Calculated properties

ORb2Se2Zn2 [No. 12], +2% uniaxial strain parallel to [100] by DFT (LDA) → calculated energy band gap 1.77 eV
CaGa3LiRu [No. 160], -0.75% biaxial strain parallel to (0001) by DFT-r2SCAN → lattice parameter along the a axis 5.403 angstrom, cell length c 12.34 angstrom, density 5.704 g cm⁻³, mean distance to the closest neighbouring atom 2.702 angstrom, shortest Ca–X distance (X in the first shell) 3.037 angstrom, d_max from Ca to its first coordination shell 3.241 angstrom
Hg4Mg3S5Se2 [No. 160] by r²SCAN+rVV10 → average electron effective mass 0.10 mₑ
rock-salt TiC [Fm-3m], -1.5% uniaxial strain along [001] by GFN1-xTB (tight binding) → lowest zone-centre optic mode frequency (negative when imaginary) 365.5 cm-1
S4Sc2Zr [No. 65] by DFT-PBEsol → density 3.859 g cm⁻³, mean distance to the closest neighbouring atom 2.548 angstrom, lattice parameter along the a axis 7.305 angstrom, lattice parameter b 10.13 angstrom, cell length c 3.598 angstrom, ⟨d⟩ from the Zr site to its 6 NNs 2.587 angstrom
CInNbTa [No. 187] by MS0 → calculated energy band gap 0.00 eV
aluminum thiophosphate [No. 16] by r²SCAN+D3(BJ) → relative energy vs. the I-4 polymorph 18.33 meV/atom
Al3PtTa2 [No. 194] by mBEEF → E_f -0.71 eV per atom
S4TeZn5 [No. 119] by PET-OMAD-S (machine-learned potential) → lowest zone-centre optic mode frequency (negative when imaginary) 50.19 cm-1, κ_l,avg (300 K) 11.95 W m⁻¹ K⁻¹, κ_L (⊥ c, 300 K) 14.27 W m⁻¹ K⁻¹, average lattice thermal conductivity of the isotopically pure crystal at 300 K 12.56 W m⁻¹ K⁻¹
ZnHgSe2 [Cm], -1% uniaxial strain along [001] by DFT-r2SCAN → lowest zone-centre optic mode frequency (negative when imaginary) 16.95 cm-1
Cd5Se8Sn3 [No. 166] by DFT (LDA) (remark: doubtful: it includes the strain energy of another functional's geometry) → E_f -0.43 eV per atom
vanadyl arsenate [No. 129], using the VPO5 cell parameters by HSE06+D3 → calculated energy band gap 3.58 eV
Mg2STe3Zn2 [No. 6] by DFT-PBEsol → average electron effective mass 0.12 mₑ
BeZnS2 [Pmc21] by r²SCAN+SOC → calculated energy band gap 3.70 eV
PtS2Cl2 [C2/m], +2.4% uniaxial strain along [010], other dimensions held by rVV10 → E_strain 4.475 meV/atom, uniaxial stress σ (positive in tension) 2.739 GPa
wolframite-type gallium tantalate [No. 13] by DFT (LDA) → atomic volume 10.4 Å^3/atom
Ge5Sn [No. 44], +1.5% biaxial strain parallel to (010) by DFT (LDA) (remark: without LO-TO splitting) → maximum zone-center phonon frequency (no LO-TO splitting) 278 cm-1
SrHOCl [P63mc] by DFT-r2SCAN (remark: without LO-TO splitting) → maximum zone-center phonon frequency (no LO-TO splitting) 3772 cm-1
Cu2Sc3Zn [No. 123] by PET-OMat-S (machine-learned potential) → K_0 79 GPa
CuTiSn [P63mc] by DFT-PBEsol → ρλ along the c-axis 10.80 10⁻¹⁶ Ω m²
C3Mg2N6Zn [No. 12], at p = 16 GPa by AM05 → average high-frequency dielectric constant 4.055, n_∞ (orientational average) 2.014
ReB2-type ruthenium diboride [No. 194], -1% uniaxial strain parallel to [0001] by DFT-PBEsol → lowest zone-centre optic mode frequency (negative when imaginary) 181.3 cm-1
CdMgSe2 [Pmc21] by PET-OMAD-S (machine-learned potential) → E_f -0.89 eV per atom
BeCd3STe3 [R3m] by B3LYP → calculated energy band gap 1.55 eV
CaPbSr2Te4 [No. 10], [001] axis strained by +1.5%, remaining dimensions unchanged by DFT-PBEsol → E_strain 1.589 meV/atom, uniaxial stress σ (positive in tension) 0.975 GPa
Cd3STe3Zn [No. 25] by DFT-HSE06 → calculated energy band gap 1.25 eV
Be2NaP2Rb [No. 99] by optB88-vdW → E_f -0.49 eV per atom
BaO6Se2Sr [No. 148] by SevenNet-0+D3(BJ) (machine-learned potential) → E_f -1.96 eV per atom
magnesium oxide, +1.2% biaxial strain parallel to (110) by PBEsol on HSE06 bands+SOC → directionally averaged electron mobility at 300 K 296.6 cm² V⁻¹ s⁻¹, μ_n (∥ strain plane, avg., 300 K) 297.0 cm² V⁻¹ s⁻¹, mobility of electrons along the normal to the strained plane at T = 300 K 295.8 cm² V⁻¹ s⁻¹ [measured: unstrained MgO (rocksalt, Fm-3m): electron mobility 10 cm²/(V s) (300 K, Hall mobility)]
Si2CGe [Pmn21], +2.4% uniaxial strain along [010], other dimensions held by DFT-PBEsol → N(E) within ~0.2 eV of E_F 0.188 states/eV per atom, E_strain 6.443 meV/atom, uniaxial stress σ (positive in tension) 5.307 GPa
Si4GeSn3 [Pmm2], +0.8% biaxial strain in the (010) plane by rVV10 → N(E) within ~0.2 eV of E_F 0.057 states/eV per atom, E_strain 1.255 meV/atom, mean biaxial stress (tension positive) 0.926 GPa
Be2SSe [No. 122] by DFT-PBEsol → c13 60.20 GPa, c33 144.1 GPa, c44 73.95 GPa, ν_VRH 0.227, aggregate compressional wave velocity V_P 6.955 km s⁻¹, S-wave velocity of the polycrystalline material 4.135 km s⁻¹